First-principles data

At the LAK on r2SCAN geometries level, a Ga atom (bonded to 4 O; 3.38 Å from the defect) at an O vacancy holding one H (charge -1; as H on metal; the missing O was bonded to 1 In, 2 Ga and 1 Zn; nearest metals Ga at 2.0 Å, Zn at 2.0 Å, Ga at 2.2 Å, In at 2.4 Å and Zn at 3.3 Å) in InGaZnO4 in the amorphous phase (remark: such values missed their lab check; a learned potential made the glass; it may ionize in a larger cell; metals trap two of the electrons, and in HSE06 such forms are almost never as stable as charge +1) shows a C_Q(⁷¹Ga) of -16.8 MHz.
At the r2SCAN level, a Ga atom (bonded to 4 O at 1.82 to 1.96 Å) in amorphous In-Ga-Zn oxide (In:Ga:Zn = 2:1:1) (defect-free, quenched sample 7) (remark: such values missed their lab check; a learned potential made the glass) shows a C_Q(⁷¹Ga) of 20.3 MHz and an EFG tensor asymmetry of 0.84.
According to r2SCAN, a Ga atom (bonded to 4 O; 3.84 Å from the defect) at interstitial H (charge +1; as a hydroxyl; nearest metals Zn at 2.5 Å, In at 2.5 Å, Zn at 2.7 Å, In at 2.8 Å and Ga at 3.5 Å) in amorphous indium gallium zinc oxide with an atomic ratio of In:Ga:Zn = 3:1:2 (remark: such values missed their lab check; a learned potential made the glass; includes a lasting rearrangement of the glass) has a C_Q(⁷¹Ga) of -18.5 MHz and an EFG tensor asymmetry of 0.63.
According to r2SCAN, a Ga atom (bonded to 4 O; 3.62 Å from the defect) at an O vacancy holding one H (charge +1; as H on metal; the missing O was bonded to 2 Ga and 2 Zn; nearest metals Ga at 1.7 Å, Zn at 2.5 Å, Zn at 2.7 Å, Zn at 3.4 Å and Ga at 3.6 Å) in amorphous GaZnO_x (Ga/Zn = 1/2) (remark: such values missed their lab check; a learned potential made the glass; includes a lasting rearrangement of the glass) has a C_Q(⁷¹Ga) of -8.8 MHz and an EFG tensor asymmetry of 0.52.